Computed values

DFT-PBEsol run on TaPt (Pmma), (001) surface, 14.9 Å film finished: workfunction = 4.20 eV
HSE12s run on Ba2Sr6Au (Fm-3m) finished: average DOS within approximately ±0.4 eV of the Fermi level = 1.045 states/eV per atom
DFT-HSE06 run on ordered CoPTe₀.₆₂₅Se₀.₃₇₅ (#1) finished: Debye characteristic temperature from elastic data = 510.6 K
DFT-r2SCAN run on Fe₅Mn₃(112̄0) slab (#166), film 4.8 angstroms in thickness (remark: doubtful: the cells may be in different spin or electronic states, so their differences needn't come from the stated change) finished: magnetic moment = 2.59 μ_B/atom